{"compound": "monoclinic sodium lanthanum thallium telluride NaLa2TlTe4", "space_group": "P2/m", "system": "neutral Tl vacancy, 32-atom cell, chemical potentials of the pure elements", "method": "optB88-vdW", "remark": "doubtful: it includes the strain energy of another functional's geometry", "defect formation enthalpy ΔH_f [eV]": 1.5}